Calculated properties

At the r²SCAN level, rhombohedral manganese zirconium oxide MnZrO3 in #161 shows a magnetic moment of 0.00 μB/atom.

According to r²SCAN, orthorhombic Lu2YPt2 intermetallic in #62 has a density of 11.63 g/cm³, an energy above competing phases of 52 meV/atom, a cohesive energy of 5.97 eV/atom and a states at Fermi level of 0.56 per eV per atom.

According to r²SCAN+U, rhombohedral aluminum vanadium oxide Al3VO6 in #155 has a largest atomic moment of 1.53 μB, a magnetisation of 0.00 T and a lead of parallel spins over the best other order of -2 meV per magnetic atom.

According to HSE, orthorhombic calcium yttrium hafnium oxide CaY2HfO6 in #35 has a calculated least direct gap of 3.13 eV, a density of 5.48 g/cm³ and an energy above competing phases of 299 meV/atom.

At the r²SCAN level, monoclinic RuSi4P4 in #5 shows a magnetic moment of 0.00 μB/atom.

According to r²SCAN, BaIn2O4 in Fd-3m has a magnetic moment of 0.00 μB/atom.

According to r²SCAN, tetragonal sodium lithium sulfide NaLiS in #129 has a magnetic moment of 0.00 μB/atom.

At the r²SCAN level, rhombohedral Ni2ZrGa intermetallic in #166 shows a formation energy of -0.54 eV/atom.